Compound	Symmetry	System	Theory	Remark	Electron affinity [eV]
Sr2Cu2CoO2S2 (100) surface	I4/mmm, no. 139	film 5.7 angstroms in thickness	HSE06	doubtful	2.92
AuGaSe2 (101) surface	I-42m, no. 121	film 10.3 angstroms in thickness	HISS	-	3.91
NaMg2AlSe4 (100) surface	I-42m, no. 121	film 6.3 angstroms in thickness	r²SCAN	-	3.53
RbBS3	P21/c	(001) surface, 8.4 Å film	r2SCAN+D3(BJ)	-	2.31
NaRhS2 (11-20) surface	P-3m1, no. 164	film 7.2 angstroms in thickness	LDA	-	4.55
Pb2SnS3	-	(100) film, about 8 Å thick ({110} on the underlying cubic axes), with Zn for the outermost Pb	HISS+SOC	-	4.03
SnB2O3F2	P31m, no. 157	freestanding sheet, thickness 1 layer	rVV10	doubtful	6.46
Sr2CaI6	C2/m, no. 12	freestanding sheet, 2-layer	HISS	-	2.39
GeSi3 (110) surface	I-42d, no. 122	3.9 Å slab, dangling bonds saturated with H	r²SCAN	-	2.81
Sr2CdSb2	Cmc21	(100) surface, 4.7 Å film	PBEsol	-	3.29
Mg2BrI3	Pm, no. 6	freestanding sheet, 3-layer	HSE06+D3	-	2.41
ZrSnS4	Pmc21	sheet, 1 layer	HISS	-	6.13